entrance-channel complex of the gas-phase NbHCl$_{4}$ + BH$_{3}$ → NbH$_{2}$Cl$_{3}$ + BH$_{2}$Cl exchange reaction, singlet
functional: ωB97X-D3(BJ)
S − ΣS(free reactants) at 298 K, 1 bar: -171.0 J/(mol K)
Nb–B distance for the extra bond between the two reactants: 2.22 Å
order of the additional niobium-boron bond between the two reacting species from Mayer analysis: 0.69
Nb–H distance for the extra bond between the two reactants: 2.01 Å
order of the additional niobium-hydrogen bond between the two reacting species from Mayer analysis: 0.29
H–B distance for the extra bond between the two reactants: 1.26 Å

reactant complex of the gas-phase abstraction Pt(CH3)3Cp + NH2 → Pt(CH2)(CH3)2Cp + NH3, doublet
functional: ωB97X-D3(BJ)
S − ΣS(free reactants) at 298 K, 1 bar: -114.6 J/(mol K)
Hirshfeld charge of the first reactant fragment: 0.01 e
N$_{α}$ − N$_{β}$ on the first reactant fragment: 0.01

reactant complex of the gas-phase addition Mo((CH3)3CN)2Cl2 + N2H4 → Mo((CH3)3CNH)((CH3)3CN)(NH2NH)Cl2, singlet
functional: ωB97X-D3(BJ)
S − ΣS(free reactants) at 298 K, 1 bar: -172.9 J/(mol K)
Hirshfeld charge of the first reactant fragment: -0.18 e

intermediate of the gas-phase ligand exchange Ta((CH3)3CN)(N(CH3)2)3 + AlH(CH3)2 → TaH((CH3)3CN)(N(CH3)2)2 + Al(N(CH3)2)(CH3)2, singlet, with both the old and the new bonds
functional: ωB97X-D3(BJ)
S − ΣS(free reactants) at 298 K, 1 bar: -205.4 J/(mol K)
Hirshfeld charge of the first reactant fragment: 0.16 e

the reactant complex of the gas-phase ligand exchange TaHCl4 + AlH3 → TaH2Cl3 + AlH2Cl, singlet
functional: ωB97X-D3(BJ)
S − ΣS(free reactants) at 298 K, 1 bar: -158.2 J/(mol K)
Ta–Al distance for the extra bond between the two reactants: 2.85 Å
order of the additional tantalum-aluminum bond between the two reacting species from Mayer analysis: 0.38
H–Al distance for the extra bond between the two reactants: 1.72 Å
order of the additional hydrogen-aluminum bond between the two reacting species from Mayer analysis: 0.41
Hirshfeld charge of the first reactant fragment: 0.02 e

product complex of the gas-phase ligand exchange Ni(acac)2 + AlI3 → Ni(acac)I + Al(acac)I2, triplet; acac: acetylacetonate
functional: ωB97X-D3(BJ)
remark: a ground state's spin is unsure
S − ΣS(free reactants) at 298 K, 1 bar: -210.0 J/(mol K)

reactant complex of the gas-phase silylation Co(tmeda)Cl2 + SiHCl3 → Co(SiCl3)(tmeda)Cl + HCl, quartet; tmeda: tetramethylethylenediamine
functional: ωB97X-D3(BJ)
S − ΣS(free reactants) at 298 K, 1 bar: -164.9 J/(mol K)
Hirshfeld charge of the first reactant fragment: 0.01 e
N$_{α}$ − N$_{β}$ on the first reactant fragment: 3.00

post-reaction complex of the gas-phase protolysis PtF$_{6}$ + CH$_{3}$CH$_{2}$OH → Pt(CH$_{3}$CH$_{2}$O)F$_{5}$ + HF, triplet
functional: ωB97X-D3(BJ)
S − ΣS(free reactants) at 298 K, 1 bar: -121.7 J/(mol K)
Hirshfeld charge of the first reactant fragment: -0.44 e
N$_{α}$ − N$_{β}$ on the first reactant fragment: 1.08

reactant complex of the gas-phase oxidative addition Rh(MeCp) + CH4 → RhH(MeCp)(CH3), triplet
functional: ωB97X-D3(BJ)
S − ΣS(free reactants) at 298 K, 1 bar: -119.6 J/(mol K)
Rh–H distance for the extra bond between the two reactants: 2.07 Å
order of the additional rhodium-hydrogen bond between the two reacting species from Mayer analysis: 0.12
Hirshfeld charge of the first reactant fragment: -0.06 e
N$_{α}$ − N$_{β}$ on the first reactant fragment: 1.90

reaction intermediate along the gas-phase insertion pathway from BCl$_{3}$ and GeH$_{2}$ to BCl$_{2}$GeH$_{2}$Cl, singlet, with both the old and the new bonds, off the path
functional: ωB97X-D3(BJ)
S − ΣS(free reactants) at 298 K, 1 bar: -143.3 J/(mol K)
B–H distance for the extra bond between the two reactants: 1.31 Å
order of the additional boron-hydrogen bond between the two reacting species from Mayer analysis: 0.57
Hirshfeld charge of the first reactant fragment: -0.17 e

post-reaction complex of the ligand exchange RhF$_{6}$ + Zn(C$_{2}$H$_{5}$)$_{2}$ → Rh(C$_{2}$H$_{5}$)F$_{5}$ + Zn(C$_{2}$H$_{5}$)F in the gas phase, quartet
functional: ωB97X-D3(BJ)
S − ΣS(free reactants) at 298 K, 1 bar: -122.7 J/(mol K)
d(F–Zn) of the shorter extra bond linking the two reactants: 1.89 Å
Mayer bond order of the shorter additional F-Zn bond between the two reactants: 0.48
F–Zn bond length for the longer additional bond between the two reactants: 2.08 Å
Mayer bond order of the longer additional F-Zn bond between the two reactants: 0.25
Hirshfeld charge of the first reactant fragment: -0.85 e

intermediate of the gas-phase ligand exchange Sc(Me-amd)Cp2 + SiH2Cl2 → ScCp2Cl + SiH2ClN(C(CH3)(NCH3))(CH3), singlet, with both the old and the new bonds; Me-amd: N,N'-dimethylacetamidinate
functional: ωB97X-D3(BJ)
S − ΣS(free reactants) at 298 K, 1 bar: -221.0 J/(mol K)
Hirshfeld charge of the first reactant fragment: 0.19 e

reactant complex (RC) of the protolysis HfHF$_{3}$(g) + H$_{2}$(g) → HfH$_{2}$F$_{2}$(g) + HF(g), singlet
functional: ωB97X-D3(BJ)
S − ΣS(free reactants) at 298 K, 1 bar: -78.9 J/(mol K)
Hirshfeld charge of the first reactant fragment: -0.09 e

pre-reaction complex of the gas-phase oxidative addition Ru(CO)$_{3}$ + HF → RuHF(CO)$_{3}$, singlet
functional: ωB97X-D3(BJ)
S − ΣS(free reactants) at 298 K, 1 bar: -120.8 J/(mol K)
Hirshfeld charge of the first reactant fragment: -0.16 e

post-reaction complex of the gas-phase protolysis AlH$_{2}$F + H$_{2}$ → AlH$_{3}$ + HF, singlet
functional: ωB97X-D3(BJ)
S − ΣS(free reactants) at 298 K, 1 bar: -93.1 J/(mol K)
Hirshfeld charge of the first reactant fragment: -0.07 e

reactant complex of the gas-phase abstraction Rh(EtCp)(CO)2 + OH → Rh(cyclo[C(CHCH3)CHCHCHCH])(CO)2 + H2O, doublet
functional: ωB97X-D3(BJ)
S − ΣS(free reactants) at 298 K, 1 bar: -134.7 J/(mol K)
Rh–O distance for the extra bond between the two reactants: 2.31 Å
order of the additional rhodium-oxygen bond between the two reacting species from Mayer analysis: 0.60
Hirshfeld charge of the first reactant fragment: 0.34 e
N$_{α}$ − N$_{β}$ on the first reactant fragment: 0.64

product-side complex Co(acac)Cl···SiCl$_{3}$OC(CH$_{3}$)(CHC(CH$_{3}$)(O)) formed in the gas-phase ligand exchange of Co(acac)2 with SiCl$_{4}$, quartet; acac: acetylacetonate
functional: ωB97X-D3(BJ)
S − ΣS(free reactants) at 298 K, 1 bar: -165.8 J/(mol K)
Co–Cl distance for the extra bond between the two reactants: 2.39 Å
order of the additional cobalt-chlorine bond between the two reacting species from Mayer analysis: 0.44
Hirshfeld charge of the first reactant fragment: 0.29 e
N$_{α}$ − N$_{β}$ on the first reactant fragment: 2.85

entrance-channel complex of the gas-phase AlF$_{3}$ + SiCl(CH$_{3}$)$_{3}$ → AlClF$_{2}$ + SiF(CH$_{3}$)$_{3}$ exchange reaction, singlet
functional: ωB97X-D3(BJ)
S − ΣS(free reactants) at 298 K, 1 bar: -144.5 J/(mol K)
Hirshfeld charge of the first reactant fragment: -0.35 e

reactant complex (RC) of the protolysis AlH(CH$_{3}$)$_{2}$(g) + CH$_{3}$CH$_{2}$OH(g) → AlH(CH$_{3}$CH$_{2}$O)(CH$_{3}$)(g) + CH$_{4}$(g), singlet
functional: ωB97X-D3(BJ)
S − ΣS(free reactants) at 298 K, 1 bar: -166.3 J/(mol K)
Hirshfeld charge of the first reactant fragment: -0.30 e

intermediate of the gas-phase protolysis Ir(hfac)(CO)2 + N2H4 → Ir(NH2NH)(CO)2 + Hhfac, singlet, whose only reacting bonds are the old H-N and the new Ir-N; Hhfac: hexafluoroacetylacetone (enol), hfac: hexafluoroacetylacetonate
functional: ωB97X-D3(BJ)
S − ΣS(free reactants) at 298 K, 1 bar: -148.6 J/(mol K)
Hirshfeld charge of the first reactant fragment: -0.43 e

entrance-channel complex of the gas-phase SnHCl + AlH$_{3}$ → SnH$_{2}$ + AlH$_{2}$Cl exchange reaction, singlet
functional: ωB97X-D3(BJ)
S − ΣS(free reactants) at 298 K, 1 bar: -146.0 J/(mol K)
Sn–Al distance for the extra bond between the two reactants: 2.86 Å
order of the additional tin-aluminum bond between the two reacting species from Mayer analysis: 0.37
H–Al distance for the extra bond between the two reactants: 1.74 Å
order of the additional hydrogen-aluminum bond between the two reacting species from Mayer analysis: 0.50
Hirshfeld charge of the first reactant fragment: 0.05 e

reactant-side complex (gas-phase ligand exchange, VCl$_{4}$ + SiH$_{3}$N(CH$_{3}$)$_{2}$ → V(N(CH$_{3}$)$_{2}$)Cl$_{3}$ + SiH$_{3}$Cl), doublet
functional: ωB97X-D3(BJ)
S − ΣS(free reactants) at 298 K, 1 bar: -186.5 J/(mol K)
Hirshfeld charge of the first reactant fragment: -0.16 e
N$_{α}$ − N$_{β}$ on the first reactant fragment: 0.99

product complex of the gas-phase protolysis Rh(EtCp)(CO)2 + CH3SH → Rh(CH3S)(CO)2 + EtCpH, singlet; EtCpH: 1-ethylcyclopentadiene
functional: ωB97X-D3(BJ)
S − ΣS(free reactants) at 298 K, 1 bar: -166.1 J/(mol K)
Hirshfeld charge of the first reactant fragment: 0.20 e

reactant complex of the gas-phase abstraction Ru(cymene)(chd) + CH3 → Ru(cyclo[C(C(CH3)2)CHCHC(CH3)CHCH])(chd) + CH4, doublet; chd: 1,3-cyclohexadiene, cymene: p-cymene
functional: ωB97X-D3(BJ)
S − ΣS(free reactants) at 298 K, 1 bar: -102.7 J/(mol K)
Hirshfeld charge of the first reactant fragment: -0.01 e
N$_{α}$ − N$_{β}$ on the first reactant fragment: 0.03